First-principles data

At the DFT (r2SCAN) level, AcTiO3 (Pm-3m) shows a mass per unit volume of 8.42 g/cc, an energy relative to the most stable decomposition products of 5 meV per atom, a crystal binding energy relative to isolated atoms of 6.84 eV atom⁻¹ and a total density of states (TDOS) at E_F of 0.35 per eV per atom.
At the r2SCAN+D4 level, TaMoSbTe3 (Pmn21) shows a mass per unit volume of 8.46 g/cc and a total density of states (TDOS) at E_F of 0.508 per eV per atom.
According to r2SCAN+rVV10, Sc₅GeTa₁₈S₃₆ (P312) has a mass per unit volume of 6.98 g/cc, an energy relative to the most stable decomposition products of 7 meV per atom, a crystal binding energy relative to isolated atoms of 6.25 eV atom⁻¹ and a total density of states (TDOS) at E_F of 0.08 per eV per atom.
According to r2SCAN+rVV10, K₂SrTeI₂ (Ibam) has a mass per unit volume of 3.72 g/cc, an energy relative to the most stable decomposition products of 43 meV per atom and a crystal binding energy relative to isolated atoms of 3.29 eV atom⁻¹.
According to DFT (r2SCAN), YHfN₂ (P6₃/mmc) has a mass per unit volume of 9.51 g/cc, a crystal binding energy relative to isolated atoms of 6.88 eV atom⁻¹ and a total density of states (TDOS) at E_F of 0.353 per eV per atom.
At the r2SCAN+rVV10 level, Na₄MoO₄Te (P4̄2m) shows a mass per unit volume of 2.81 g/cc, an energy relative to the most stable decomposition products of 119 meV per atom and a crystal binding energy relative to isolated atoms of 4.24 eV atom⁻¹.
At the r2SCAN+rVV10 level, Ba₈Ag₂SnTe₅ (I4/mmm) shows a mass per unit volume of 5.01 g/cc, an energy relative to the most stable decomposition products of 157 meV per atom and a crystal binding energy relative to isolated atoms of 3.87 eV atom⁻¹.
According to DFT (r2SCAN), hexagonal Y₂Ni₁₇ has a mass per unit volume of 8.39 g/cc, an energy relative to the most stable decomposition products of 12 meV per atom, a crystal binding energy relative to isolated atoms of 4.77 eV atom⁻¹ and a total density of states (TDOS) at E_F of 0.98 per eV per atom. In the lab, Y2Ni17 (P63/mmc) shows a density of 8.126 g/cm³ (from lattice constants).
According to DFT (r2SCAN), AcTh₂Ru₃ (Pmmn) has a mass per unit volume of 11.82 g/cc, an energy relative to the most stable decomposition products of 63 meV per atom, a crystal binding energy relative to isolated atoms of 6.07 eV atom⁻¹ and a total density of states (TDOS) at E_F of 0.63 per eV per atom.
According to DFT (r2SCAN), YMgB₅O₁₀ (P2₁/c) has a mass per unit volume of 3.60 g/cc, an energy relative to the most stable decomposition products of -12 meV per atom and a crystal binding energy relative to isolated atoms of 6.74 eV atom⁻¹.
According to DFT (r2SCAN), Hf₄AsN₄Te (P2/c) has a mass per unit volume of 10.26 g/cc, a crystal binding energy relative to isolated atoms of 6.56 eV atom⁻¹ and a total density of states (TDOS) at E_F of 0.12 per eV per atom.
According to DFT (r2SCAN), RbLaZnTe₃ (C2/m) has a mass per unit volume of 4.93 g/cc and a crystal binding energy relative to isolated atoms of 3.51 eV atom⁻¹.